1. Sr₂LaRuO₆ (#123): DFT-PBEsol magnetic moment 0.27 μ_B/atom